First-principles data

Si: silicon with 2 Cu and 1 H added, in charge state −1, structure 34ed9f / PBEsol / E − E_initial -0.71 eV
LaNiZn4 (space group P-6m2) / r2SCAN meta-GGA / ρ 7.50 g cm⁻³ / E_coh 2.76 eV atom⁻¹ / DOS at E_F 0.54 per eV per atom